InSiPS2 (P222) by r²SCAN+rVV10 => average volume per atom 24.5 A^3/atom
SrNi2O4 (strontium nickel oxide) (P21/m) by r²SCAN+U => average volume per atom 11.7 A^3/atom
Co3Pd3GeSi2 (P-62m) by r2SCAN meta-GGA => average volume per atom 13.0 A^3/atom
Cu2SiO3(O2) (P2/c) by r2SCAN meta-GGA => average volume per atom 10.7 A^3/atom
DyNiPtO4 (C2) by r²SCAN+U => average volume per atom 11.2 A^3/atom
RuPd3P5 (ruthenium palladium phosphide) (C2/c) by r²SCAN+rVV10 => average volume per atom 15.7 A^3/atom
Li2CrVO4 (P4122) by r²SCAN+U => average volume per atom 8.8 A^3/atom
YMg3AsP2 (C2/m) by r²SCAN+rVV10 => average volume per atom 22.5 A^3/atom
Ba2Sc2Se5 (barium scandium selenide) (Pnma) by r2SCAN meta-GGA => average volume per atom 29.4 A^3/atom
Li6O2(O2) (P-3m1) by r2SCAN meta-GGA => average volume per atom 8.4 A^3/atom
In3C5F5 (P1) by r²SCAN+rVV10 => average volume per atom 14.2 A^3/atom
Cu4O (copper oxide) (C2/m) by r2SCAN meta-GGA => average volume per atom 12.3 A^3/atom